Computed values

compound, case, functional, remark, result
"H/Si(110) surface, H-covered everywhere but the reaction site", "reaction Cl* + H* → HCl(g) (recombinative desorption) at two top atoms that surface each other across a trough (Ge-Cl and Ge-H), cell cross-section 1.25 nm² parallel to the surface", rev-vdW-DF2//r2SCAN+rVV10, not checked against measurements, energy of reaction to the separated products 2.29 eV
the reaction SiF2I* → SiFI* + F* on Si-terminated MnP-type RhSi(011) (axes b < a < c), -, r2SCAN+rVV10//rev-vdW-DF2, not checked against measurements, "surface reaction energy ΔE, each adsorbate in its own cell -0.38 eV"
amorphous SiO2 of low density, "reaction Si-O + HF → Si-F + H-O of one molecule with one Si-O bond, at one 1.62 Å bond picked as typical, with the attacked Si bonded to 4 O, and the leaving O to 2 Si at an angle of 129° to the bond", r2SCAN on r2SCAN+rVV10 geometries, the same calculation in r2SCAN+rVV10 missed its lab check on reaction energies; the glass is a bond-switching model, E(product) − E(empty glass) − E(free molecule) 0.34 eV
amorphous InGaZnO4 with 6.9 OH/nm², "reaction O-H* + TiCl4 → O-TiCl3* + HCl (first ligand exchange), cell cross-section 1.16 nm² parallel to the surface", RPBE//r2SCAN+rVV10, not checked against measurements; one patch of a glass that a learned potential made, "energy of reaction from isolated reactants to isolated products, at the best site identified 0.14 eV"
elementary step O2* → 2O* on Ir(111) in the presence of 2.9 PF3* per nm², 1.03 nm² of surface per periodic cell, optB88-vdW//rev-vdW-DF2, not checked against measurements, "surface reaction energy ΔE, each adsorbate in its own cell -2.24 eV"
reaction CH3CC* + O* → CH2CC* + OH* on the Mo(110) surface, -, RPBE//rev-vdW-DF2, not checked against measurements, "surface reaction energy ΔE, each adsorbate in its own cell 1.38 eV"
amorphous Si3N4 with 4.3×10¹⁴ cm⁻² NH2 and 4.3×10¹⁴ cm⁻² NH, "reaction N-H* + HfCp(NMe2)3 → N-Hf(C5H5)(NMe2)2* + HNMe2 (HfCp(NMe2)3 = (cyclopentadienyl)tris(dimethylamido)hafnium) at a full inhibitor layer of methanesulfonic acid (bound by MeSO3H + NH2* → CH3SO3* + NH3; 3.4 per nm²), less one molecule per cell,, cell footprint 1.16 nm²", r2SCAN+rVV10, not checked against measurements; a spectator ligand has slipped on or left its metal; its edge-sharing tetrahedra may be unusually reactive; one patch of a glass that a learned potential made; the slab has a lower form, "reaction energy to the adsorbed products, relative to the separated reactants 0.91 eV"
H loss from adsorbed CH3C(CH2)NH2 to give CH2C(CH2)NH2* and H* on β-Mo2N(001) with Mo/N termination, -, optB88-vdW//rev-vdW-DF2, not checked against measurements; the program warned about an electronic state, "surface reaction energy ΔE, each adsorbate in its own cell -0.33 eV"